First-principles data

langasite-type CTGS was studied in r2SCANh, where its calculated electronic band gap equals 5.71 eV.
BaPd2Ga in Pmmn, orthorhombic was studied in r2SCAN+rVV10, where its bulk modulus B0 equals 60 GPa.